DFT results

trigonal InGa4BSb6 (space group P3m1) / PET-MAD-S 1.6+D3(BJ) (machine-learned potential) / E_f: -0.02 eV atom⁻¹